DFT results

mTASK run on SiCO4 (P1) (remark: doubtful) finished: hole eff. mass (directional harmonic avg.) = 4.095 m_e
r2SCAN+D3(BJ) run on Si3GeS8 (I-42m) (remark: doubtful) finished: hole eff. mass (directional harmonic avg.) = 0.918 m_e, νH = 0.249
MS-B86bl run on Ga2TeSe4 (I4/m) finished: hole eff. mass (directional harmonic avg.) = 1.237 m_e
GGA-PBEsol run on RbS₂Te (P1) (remark: doubtful) finished: hole eff. mass (directional harmonic avg.) = 1.009 m_e
LDA run on CdMgO₆Zn₄ (Cmmm) (remark: doubtful: the gap is so narrow that the bands may be inverted) finished: hole eff. mass (directional harmonic avg.) = 0.652 m_e
r²SCAN run on Ag₃Cd₂CuGe₂S₂Te₆ (P1) (remark: doubtful: the gap is so narrow that the bands may be inverted) finished: hole eff. mass (directional harmonic avg.) = 0.252 m_e
GGA-PBEsol run on Mg2MnBr6 (P-31m) (remark: doubtful) finished: hole eff. mass (directional harmonic avg.) = 1.267 m_e
r²SCAN run on La₂O₆ScY (P2₁/c) finished: hole eff. mass (directional harmonic avg.) = 1.871 m_e